formula, space group, case, theory, remark, result, expt.
Mo₂S₃Se, -, "two-dimensional crystal, strained +1% along both in-plane axes", PBEsol, -, E(ε) − E(0) 2.686 meV per atom; mean in-plane 2D stress (positive = tensile) 1.597 N/m, -
fcc Ru, -, -, r2SCAN, -, bulk elastic modulus 332 GPa, "Ru (hcp, P63/mmc): bulk modulus 320.8 GPa"
W₆Ag, Fmmm, +1.6% (100) biaxial strain, PET-OMAD-S (machine-learned potential), -, mean atomic volume 16.1 Å³/atom, -
CoNi₃Sn₄, P2/m, -, r2SCAN, -, density of states within about 0.2 eV of the Fermi energy 0.521 states/eV per atom, -
Ba₂FeTaO₆, P4/mmm, "(001) plane strained biaxially by -3%, remaining dimensions unchanged", PET-OMat-S (machine-learned potential), not the ground state, E(ε) − E(0) 32.88 meV per atom; avg. in-plane stress (+ = tension) -13.70 GPa, -
cubic BaF₂, Fm3̄m, "(110) plane strained biaxially by -3%, remaining dimensions unchanged", MACE-MPA-0 (machine-learned potential), -, E(ε) − E(0) 15.59 meV per atom; avg. in-plane stress (+ = tension) -4.221 GPa, -
SrAl4, I4/mmm, +0.8% biaxial strain in the (100) plane, r2SCAN, without LO-TO splitting, highest-frequency Γ mode without LO–TO splitting 360 cm⁻¹, -
GaAlAs₂, P4̄m2, -, PBEsol, -, theoretical Eg (direct) 1.059 eV, -
PdNi₂, P3̄m1, -, PBE, -, mean atomic volume 12.6 Å³/atom, -
EuGa₂, P6/mmm, -, PBEsol, -, Fermi velocity averaged over the Fermi surface 2.591 10⁵ m/s; highest spin magnetic moment among all atomic sites 6.518 μB, -
TlNaNiF4, I4mm, -, vdW-DF-cx, doubtful: it includes the strain energy of another functional's geometry, E_f -2.04 eV per atom, -
L10 NiCu, P4/mmm, -, EAM (force field), -, mean atomic volume 11.3 Å³/atom, -
Ta₄CN₂, I4/mmm, -, PBE, -, E_f -0.82 eV per atom, -
2H-CuGaO2, P63/mmc, -, GW (G0W0@PBEsol), -, theoretical E_gap 1.88 eV, "CuGaO2 (phase not stated): optical gap 3.6 eV (direct absorption edge, at F and L points)"
ScTaO₄, Cmmm, -2.4% (001) biaxial strain, PBE, -, E(ε) − E(0) 15.75 meV per atom; avg. in-plane stress (+ = tension) -8.538 GPa, -
BaMoSe₄, I4₁/a, -, WC, -, electron effective mass 1.05 m₀, -
MgZn₂O₃, Cmc2₁, "33% unlike-species pairs, Cmc21 ordering", PBE, -, E_f -1.85 eV per atom, -
InGaZnO₄, R3m, +0.8% (0001) biaxial strain, PET-OMAD-S (machine-learned potential), -, E(ε) − E(0) 1.220 meV per atom; avg. in-plane stress (+ = tension) 2.051 GPa, -
TaMoN₂, P3m1, -, r2SCAN, -, density of states within about 0.2 eV of the Fermi energy 0.611 states/eV per atom; Fermi velocity averaged over the Fermi surface 2.931 10⁵ m/s, -
HfCrNO, R3m, -, PBEsol, -, mean atomic volume 10.2 Å³/atom, -
ZrN, Fm3̄m, same cell size and shape as NbN, r2SCAN, -, ⟨dNN⟩ 2.205 Å; average Zr-site bond length (6 nearest neighbors) 2.205 Å, -
GaB2PAs2, P3m1, -, LDA, -, E_f -0.04 eV per atom, -
MgCu₄O₅, I4̄m2, -, PBEsol, -, density of states within about 0.2 eV of the Fermi energy 0.961 states/eV per atom, -
ZrNi₄Pd, F4̄3m, -, r2SCAN, doubtful: it includes the strain energy of another functional's geometry, E_f -0.43 eV per atom, -
Ta3SeS5, -, sheet, PBEsol, -, density of states within about 0.2 eV of the Fermi energy 0.456 states/eV per atom, -
Ga₂CS, P3m1, -, PBE, -, orientationally averaged effective hole mass (harmonic average) 0.296 m₀; Hill shear modulus 50.79 GPa; E_Hill 126.0 GPa; single-crystal elastic constant C11 202.4 GPa; single-crystal elastic constant C12 60.65 GPa; single-crystal elastic constant C13 27.08 GPa, -
YSeH, P6̄m2, "uniaxial strain ∥ [112̄0]: +2.4%, transverse dimensions constant", LDA, -, E(ε) − E(0) 5.049 meV per atom; σ_uniaxial (tensile > 0) 4.309 GPa, -
SrPbTi₂O₆, I4mm, -, PBE, -, a-axis lattice constant 5.489 Å; c 8.719 Å; ρ_calc 6.151 g/cm^3; ⟨dNN⟩ 2.011 Å; shortest center-to-vertex distance in the O coordination polyhedron 1.775 Å; maximum first-shell O–neighbour separation r_max 1.977 Å, -
NaBiSe2, R3m, on the lattice of CuBiSe2, PBEsol, -, ⟨dNN⟩ 2.502 Å; average Na-site bond length (4 nearest neighbors) 2.484 Å, -
4H-Ge, P6₃/mmc, "(0001) plane strained biaxially by +2.25%, remaining dimensions unchanged", PBE0, "doubtful: the step to a band edge, which was taken from another method's bands, may not hold here", theoretical Eg (direct) 0.629 eV, -
Co₂PtNi₂, R3m, "(0001) plane strained biaxially by +2.4%, remaining dimensions unchanged", PBEsol, -, density of states within about 0.2 eV of the Fermi energy 1.299 states/eV per atom; spin polarisation in the vicinity of the Fermi level -74.08 %; highest spin magnetic moment among all atomic sites 1.804 μB; avg. in-plane stress (+ = tension) 12.25 GPa, -
Mn2Fe2PtNi3, Amm2, +1% uniaxial strain along [100], PBEsol, -, magnetization M 1.76 μB per atom, -